formula	space group	theory	theoretical density [g/cm3]	energy above the lowest-energy combination of other phases [meV atom⁻¹]	cohesive energy E_c [eV/atom]	DOS at E_F [per eV per atom]
triclinic NiIr7N16	P1, #1	r2SCAN	12.47	336	5.14	0.15